Simulation summary

| compound | case | theory | remark | result |
|---|---|---|---|---|
| SiO2/Si(110) abrupt interface with S substituted for Si | 0.8×10¹⁴ per cm² | r2SCAN meta-GGA | another sort of site lies lower; an idealized interface; this method failed its lab check | segregation energy (from the interior of Si) -1.76 eV; potential step from the dopant (rise of SiO2's bands against Si's) -0.26 eV |
| tetragonal Mo2N(001)/orthorhombic PbZrO3(001) | - | r2SCAN+rVV10 with HSE06 band edges | this method failed a lab check: a barrier's change between two metals on one substrate | electron barrier 0.46 eV; hole barrier 3.07 eV |